Calculated properties

Q: What does r²SCAN+rVV10 give for bilayer calcium ruthenate (Cmc21) (remark: the magnetic order is undecided)?
A: The magnetic moment per atom is 0.3 μ_B/atom.

Q: What does LDA give for CdZn3In2Al2As4S4 (P1)?
A: The magnetic moment per atom is 0.0 μ_B/atom.

Task: estimate the r²SCAN result for Co4 Ge1 Pt1 (Amm2).
Answer: magnetic moment per atom 1.2 μ_B/atom

Q: What does r²SCAN+D4 give for B24 Cu1 N24 (P-31m) (remark: the magnetic order is undecided)?
A: The magnetic moment per atom is 0.0 μ_B/atom.

Task: estimate the HSE06+D3 result for Cd1 Cl12 H8 N2 S14 W6 (R-3).
Answer: magnetic moment per atom 0.0 μ_B/atom

Q: What does r²SCAN give for Pt11 Rh14 Sn3 (C2/m) (remark: the magnetic order is undecided)?
A: The magnetic moment per atom is 0.0 μ_B/atom.

Task: estimate the r²SCAN result for Ga2 Ge1 Ir2 (P-4c2).
Answer: magnetic moment per atom 0.0 μ_B/atom

Task: estimate the r²SCAN result for Ga1 In1 O3 (Pnma).
Answer: magnetic moment per atom 0.0 μ_B/atom

Task: estimate the r²SCAN+U result for CaNiSi2O6 clinopyroxene.
Answer: magnetic moment per atom 0.0 μ_B/atom

Task: estimate the r²SCAN+rVV10 result for Ag5 Bi1 Cs8 K4 Li1 Ta5 Te24 (F222).
Answer: magnetic moment per atom 0.0 μ_B/atom

Task: estimate the HSE06 result for Al2 B1 Ga3 La6 O24 Sc4 (C2).
Answer: magnetic moment per atom 0.0 μ_B/atom

Q: What does r²SCAN+rVV10 give for Mo1 S2 Ta1 Te2 (P-3m1) (remark: the magnetic order is undecided)?
A: The magnetic moment per atom is 0.1 μ_B/atom.

Q: What does r²SCAN+rVV10 give for Cs2 Gd1 H6 Na1 (Fm-3m) (remark: the magnetic order is undecided)?
A: The magnetic moment per atom is 0.0 μ_B/atom.

Task: estimate the HSE06+D3 result for Nd1 Se2 Tl1 (R-3m) (remark: 4f moments left out).
Answer: magnetic moment per atom 0.0 μ_B/atom

Task: estimate the PBEsol result for Hf1 Tl1 (Cmcm).
Answer: magnetic moment per atom 0.0 μ_B/atom

Q: What does r²SCAN+rVV10 give for Cl3 Cu2 I2 Li3 Si4 Sr8 (R-3m)?
A: The magnetic moment per atom is 0.0 μ_B/atom.

Q: What does r²SCAN give for Ba1 La1 Ru2 Se1 Sn1 Zr3 (P4/nmm)?
A: The magnetic moment per atom is 0.0 μ_B/atom.

Q: What does r²SCANh give for Cu12 S12 Si5 Te12 Ti1 Zn6 (C2)?
A: The magnetic moment per atom is 0.0 μ_B/atom.

Q: What does r²SCAN+rVV10 give for KBi2 (C2/m)?
A: The magnetic moment per atom is 0.0 μ_B/atom.

Q: What does r²SCAN give for Ba1 Be2 O3 (Cmcm)?
A: The magnetic moment per atom is 0.0 μ_B/atom.

Q: What does r²SCAN+rVV10 give for Ba5 Sb4 Te3 (P-3m1)?
A: The magnetic moment per atom is 0.0 μ_B/atom.

Task: estimate the r²SCAN+rVV10 result for α-quartz silica (P3221).
Answer: magnetic moment per atom 0.0 μ_B/atom

Q: What does r²SCAN give for Ba1 Sb2 Sc8 Sn1 Te7 (P2/m)?
A: The magnetic moment per atom is 0.0 μ_B/atom.

Task: estimate the r²SCAN+rVV10 result for Ba5(BO3)3Br (P63).
Answer: magnetic moment per atom 0.0 μ_B/atom

Q: What does r²SCAN give for Ba1 Ca4 O14 Rb6 Zr3 (C2/m)?
A: The magnetic moment per atom is 0.0 μ_B/atom.

Task: estimate the r²SCAN+rVV10 result for B1 Cs1 K2 S5 Sn1 (C2/c).
Answer: magnetic moment per atom 0.0 μ_B/atom

Q: What does r²SCAN give for inverse spinel nickel gallate (P4122) (remark: the magnetic order is undecided)?
A: The magnetic moment per atom is 0.3 μ_B/atom.

Task: estimate the r²SCAN+rVV10 result for Bi2 Pb1 S4 (P-6).
Answer: magnetic moment per atom 0.0 μ_B/atom

Task: estimate the r²SCAN result for Ac1 Cs1 Te4 Th2 (R-3m).
Answer: magnetic moment per atom 0.0 μ_B/atom

Q: What does HSE06 give for B-tantalum pentoxide (C2/c)?
A: The magnetic moment per atom is 0.0 μ_B/atom.

Task: estimate the r²SCAN+rVV10 result for Bi1 I1 O12 Zn6 (R-3).
Answer: magnetic moment per atom 0.0 μ_B/atom

Task: estimate the r²SCAN result for O6 Sn2 Zr1 (Pbcn).
Answer: magnetic moment per atom 0.0 μ_B/atom